At the DFT-LDA level, trigonal Cd2SeTe in P3m1 (+0.8% biaxial strain parallel to (0001)) (remark: doubtful: the gap is so narrow that the bands may be crossed or inverted) shows a theoretical minimum direct band gap of 0.036 eV.